Calculated properties

Mo(110) slab with a p(2×1) array of O adatoms in threefold-coordinated hollows (½ monolayer), O atom (bonded to H and C, and to 2 Mo of the surface) of intact adsorbed EtOH, θ = 0.89 nm⁻² | r2SCAN+rVV10 | bond length O-H 0.97 Å | bond length O-C 1.47 Å | shortest bond length O-Mo (to the surface) 2.37 Å | longest bond length O-Mo (to the surface) 2.38 Å | height above the adsorbate-free surface's top heavy atom 0.9 Å
Si-terminated PtSi(011) slab (axes b < a < c) carrying adsorbed SiHI | RPBE//rev-vdW-DF2 (remark: the same calculation in rev-vdW-DF2 missed its lab check) | formation energy (against SiH4(g), HI(g) and H2(g)) -0.80 eV
monoclinic zirconia, ruthenium atom occupying a zirconium lattice site, net magnetization 3 μB (q = +1), 2 μB (q = 0) | r2SCAN + one-dimensional multiphonon theory with HSE06 coupling (remark: from an extrapolated curve; other routes probably dominate; such values missed their lab check badly, and real capture can be far faster) | direct multiphonon capture cross-section at 300 K (electron capture at charge +1) 3.1e-24 cm²
amorphous Si3N4 with 4.3 NH2 and 4.3 NH per nm², reaction N-H* + Ru(tmm)(CO)3 → N-Ru(CO)3(tmm·H)* (Ru(tmm)(CO)3 = tricarbonyl(trimethylenemethane)ruthenium) at a full inhibitor layer of acetic acid (bound by AcOH + NH2* → C2H3O2* + NH3; 4.3 per nm²), 1.16 nm² cell, gas at 10 Pa | transition-state theory on optB88-vdW//r2SCAN+rVV10 (remark: not checked against measurements; its edge-sharing tetrahedra may be unusually reactive; one patch of a glass that a learned potential made; other bonds change too; the product can fall back, so it assumes a further step that takes 1 s; the slab has a lower form; with estimated vibrations) | log10 of the net rate per site in s⁻¹, ignoring competing reactions (150 °C) -23.5 | log10 of the net rate per site in s⁻¹, ignoring competing reactions (250 °C) -20.9 | log10 of the net rate per site in s⁻¹, ignoring competing reactions (350 °C) -19.7
gaseous Ru(OH)3, name: trihydroxoruthenium | CCSD(T)//ωB97X-D3(BJ) (remark: not checked against measurements) | vertical ionization energy 8.72 eV | adiabatic ionization energy 8.50 eV | vertical electron affinity 1.35 eV
amorphous mixed oxide of indium, gallium and zinc in the atomic proportions 1:1:2, Zn atom (bonded to 4 O; 2.46 Å from the defect) at an O vacancy holding two H (charge +2; as one H on metal and a hydroxyl; the missing O was bonded to 2 In and 2 Zn; nearest metals In at 2.0 Å, Zn at 2.5 Å, In at 2.8 Å, Zn at 3.1 Å and Zn at 3.5 Å) | DFT-r2SCAN (remark: not checked against measurements; a learned potential made the glass; without the cell's charged background, about 0.2 eV higher per unit of positive charge; with the core hole its sign may differ) | initial-state Zn 1s binding-energy shift (relative to its element's mean in the defect-free film) 0.03 eV | initial-state Zn 1s binding-energy shift (relative to the same atom without the defect) 0.10 eV
the reaction 1/2 Co2(CO)8(g) + 4 SiH2I2(g) → CoSi2(s) + 2 SiI4(g) + 4 CO(g) + 4 H2(g) | optB88-vdW//rev-vdW-DF2 (remark: this method missed its lab check, putting depositions too far uphill) | electronic reaction energy 1.65 eV | reaction free energy with each gas at 1 bar (200 °C) -1.69 eV | reaction free energy with each gas at 1 bar (300 °C) -2.32 eV | reaction free energy with each gas at 1 bar (400 °C) -2.94 eV
gaseous SnMeCl2, name: dichloro(methyl)tin | ωB97M-V//ωB97X-D3(BJ) | Sn 5p share of the orbital emptied by vertical ionization 35 % | Cl 3p share of the orbital emptied by vertical ionization 23 % | Sn 5s share of the orbital emptied by vertical ionization 22 % | C 2p share of the orbital emptied by vertical ionization 13 % | share of the orbital emptied by vertical ionization that lies outside the free atoms' occupied shells 4 % | root-mean-square radius of the orbital emptied by vertical ionization 2.0 Å
a 3-layer stack of WSe2 in AbA BcB AbA stacking, sites lettered from the bottom, anions in capitals | r2SCAN+rVV10 | lattice constant (fixed at the lone layer's) 3.303 Å | electrostatic potential step (vacuum above minus below) 0.0 mV | out-of-plane 2D polarization (positive upward) 0.000 pC/m
Ge (germanium), substitutional oxygen atom, net magnetization 0 μB (q = 0), 1 μB (q = -1) | DFT-HSE06 (remark: it has rearranged away from the named sites; from an extrapolated curve; such barriers missed their lab check, and real ones can be far lower) | classical capture barrier from the configuration-coordinate curves (electron capture at charge 0) 0.31 eV | classical capture barrier from the configuration-coordinate curves (hole capture at charge -1) 0.12 eV
a-InGaZnO₄ (low density, 4.75 g/cc), H atom (neighbours Zn at 1.73 Å (which has 3 O), In at 1.87 Å (3 O); nearest O at 2.65 and 2.69 Å) at an O vacancy holding one H (charge +1; as H on metal; the missing O was bonded to 2 In and 1 Ga; nearest metals Ga at 1.9 Å, In at 2.4 Å, In at 2.9 Å, Zn at 3.3 Å and Zn at 4.0 Å) | HSE06 on r2SCAN geometries (remark: such values missed their lab check, which had only other elements; a learned potential made the glass) | quadrupole coupling C_Q of ²H 0.052 MHz | field-gradient asymmetry η 0.55
reaction Ru(C2H5)Cp(CO)2* + O* → Ru(CH3CH)Cp(CO)2* + OH* on Ru(0001) precovered with 7.5 O per nm², lateral cell area: 1.59 nm² | r2SCAN+rVV10//rev-vdW-DF2 (remark: the same calculation in rev-vdW-DF2 missed its lab check on clean surfaces' barriers; the clean surface's cell may differ in width) | energy of the transition state less that on the clean surface, both relative to the gas 1.68 eV
amorphous WO₃ with 4.1 OH/nm² (model of the native oxide on W), reaction O-H* + HfCl4 → O-HfCl3* + HCl, slab cell with a surface area of 1.46 nm² | HSE06-D3(BJ)//r2SCAN+rVV10 (remark: r2SCAN+rVV10 missed its lab check on barriers; one patch of a glass that a learned potential made) | activation barrier (from the adsorbed state) 0.51 eV | transition-state energy (relative to the separated reactants) -0.86 eV
the reaction RuCl(CO)2* → RuCl(CO)* + CO* on Ru/Si-terminated CsCl-type RuSi(110) | harmonic transition-state theory on rev-vdW-DF2 (remark: this method missed its lab check on barriers) | log10 of the forward rate constant in s⁻¹ (200 °C) 4.3 | log10 of the forward rate constant in s⁻¹ (300 °C) 5.7 | log10 of the forward rate constant in s⁻¹ (400 °C) 6.7 | log10 of the backward rate constant in s⁻¹ (300 °C, per site at unit coverages) 4.6
dissociative attachment of a free electron to IrF₃(NH₂) (gas phase, products IrF₂(NH₂)⁻ and F) | r2SCAN-D4//ωB97X-D3(BJ) (remark: not checked against measurements) | thermochemical threshold energy at 0 K 2.21 eV
Ba-substituted perovskite SrTiO₃ (7 Ba on Sr sites per 8 formula units), single SQS, relaxed to zero stress | DFT-PBEsol (remark: not checked against measurements) | energy relative to 0.125 perovskite SrTiO3 + 0.875 perovskite BaTiO3 8.6 meV per formula unit
[Pd(CH₃N₅)(OH)(H₂O)₂]+ in aqueous media, square planar, singlet, ligand bound by 1 ring N, protonated at ring N; ligand, in any protonation state: 5-aminotetrazolate | ωB97M-V/SMD//B3LYP-D4 with no outer waters | HOMO energy -9.538 eV | LUMO energy (may be a diffuse state) -0.045 eV | continuum solvation energy -294.4 kJ/mol | dipole moment (about the center of mass) 2.52 D
Si (silicon), substitutional rhodium atom, charge -1, atom: Si with 3 Si at 2.29 to 2.36 Å and 1 Rh at 2.31 Å, 2.3 Å from the defect | r2SCAN ΔSCF (remark: such values missed their lab check; one k-point can split like atoms by about 0.3 eV; the frozen core may make Si's shifts 10 to 20% too large) | core-level Si 2p binding-energy shift (relative to the perfect crystal) -1.03 eV | initial-state part of the Si 2p shift (relative to the perfect crystal) -0.93 eV | final-state (screening) part of the Si 2p shift (relative to the perfect crystal) -0.10 eV
gas-phase reaction [Sc(OH)3]2 → 2 Sc(OH)3 | CCSD(T)//PBE0-D3(BJ) (remark: not checked against measurements) | dissociation enthalpy at 298 K 288.9 kJ/mol
polar o-phase of HfO₂ (space group Pca2_1) doped with Mo at 6.25% of cation sites and charge-balanced by vacancies on 3.12% of cation sites, unstressed, disorder represented by a single Hf₂₉Mo₂O₆₄ quasirandom cell | DFT-PBEsol (remark: not checked against measurements) | mean optical permittivity 5.40
gaseous NEt, name: ethylnitrene | binary-encounter-Bethe (BEB) theory on Hartree-Fock orbitals with an ωB97M-V threshold | peak total electron-impact ionization cross section 6.98 Å²
bcc Mo(211) under a thin melt-quenched Ta layer, 25×10¹⁸ atoms/m² layer, arithmetic mean of 2 samples, lateral supercell area 146 Å² | DFT-r2SCAN (remark: a learned potential made the layer) | mean Mo-Ta bond length between added atoms and the substrate 3.00 Å
hydroxylated monoclinic HfO₂(001) with a bridging OH coverage of 7.6 per nm², etch step *Hf + *OH + HF(g) + H2O(g) → *Hf-F + H2O(g) + H2O(g) (HF turning OH into H2O, with H2O as the proton's relay), A = 1.06 nm² per surface cell | ωB97M-V//r2SCAN+rVV10 (remark: not checked against measurements; a lower path may exist; the barrier may be largely the molecule's release from another site) | activation barrier (from the adsorbed state) 0.16 eV | transition-state energy (relative to the separated reactants) -1.33 eV | reverse barrier (from the adsorbed products) 0.29 eV
rutile TiO2 with 2 Sb for Ti and 2 N for O in 8 formula units, lowest arrangement found, stress-free, space group Imm2, the ideal rutile cell's axes a ≤ b | r2SCAN+rVV10 (remark: this method missed its lab check; functionals disagree on whether it's polar; the cell is polar, so this may be a frozen ferroelectric's response; undoped rutile TiO2 comes out much too soft) | soft-mode frequency along a 25 cm-1 | soft-mode frequency along b 25 cm-1 | soft-mode frequency along c 142 cm-1 | soft-mode share of the ionic permittivity along a 0.80 | soft-mode share of the ionic permittivity along b 0.80 | soft-mode share of the ionic permittivity along c 0.15